{"compound": "SnPt2ReS8", "space_group": "Cm", "method": "DFT (LDA)", "calculated bandgap [eV]": 0.00}